Calculated properties

* Aurivillius-phase SBT (Cmc21, #36), Ca-on-Sr substitution: r2SCAN with HSE06 band edges (remark: a further charge may be stable) only stable charge 0.00 e
* interstitial H near the interface of amorphous SiO2 on amorphous InGaZnO4 (model 2), 3.5 Å into the amorphous InGaZnO4 from interface 2, bonded to 1 O at charge +1, bonded to 1 Ga + 1 In at charge -1, Fermi level at the VBM of amorphous InGaZnO4, against H2 molecules: hybrid DFT (HSE06) (remark: one site in one model; its depth differs with its charge; not checked against measurements) formation energy (charge +1) -3.55 eV